1. surface reaction O2(ad) → 2 O(ad) on Ru(0001) with coadsorbed CO (9.8 nm⁻²), lateral cell area: 1.02 nm²: rev-vdW-DF2 breaking O–O bond length in the transition state 1.63 Å, magnitude of the imaginary frequency at the transition state in the rigid-slab approximation 463 cm^-1, net charge on the adsorbate at the saddle point (Bader partitioning) -0.93 e, ΔE_ZPE‡ for the forward reaction -0.03 eV